rhombohedral RbLi6BiO6 (space group R-3m) by r2SCAN => shear modulus G 53.9 GPa, modulus of elasticity 135 GPa, Poisson's ratio 0.25, calculated density 4.75 g/cc, bulk modulus of elasticity 89.1 GPa, universal anisotropic index 0.42
Tl$_{5}$CrSe$_{4}$ (space group C2/m) by r2SCAN+rVV10 => ΔE$_{f}$ -0.48 eV/atom
Rh$_{2}$Se$_{3}$ (space group P$\bar{3}$1c) by r2SCAN => rhodium 4d occupation number per atom 8.0, Rh 4d-band center vs. E$_{F}$ (occupied states) -2.66 eV, selenium 4p occupation number per atom 4.3, Se 4p-band center vs. E$_{F}$ (occupied states) -3.75 eV
NiMnSnTe$_{3}$ (space group Cmcm) by r2SCAN+rVV10 => absolute value of the spin moment μ$_{S}$ at the Mn site (SOC included) 3.92 Bohr magnetons, net spin moment with SOC 3.84 μB per formula unit
BaZnAs$_{2}$O$_{7}$ (space group P2$_{1}$/c) by r2SCAN => energy separation between the two highest valence bands 0.00 eV
Mg$_{9}$InAl$_{2}$ (space group P4/mmm) by r2SCAN => lightness in the CIE L*a*b* color space 93, CIELAB red-green coordinate a* -1, CIE 1976 b* coordinate -1, chroma C* 1
Mg$_{2}$Ag$_{8}$Ga (space group C2/m) by r2SCAN => ρλ figure of merit along the worst transport axis 13.0 ×10⁻¹⁶ Ω m²
LaRuSn (space group Pnma) by r2SCAN => interband ε$_{2}$ at 0.5 eV 34, interband ε$_{2}$ at 0.75 eV 24, interband ε$_{2}$ at 1 eV 22, interband ε$_{2}$ at 1.25 eV 23, interband ε$_{2}$ at 1.5 eV 22, interband ε$_{2}$ at 2 eV 14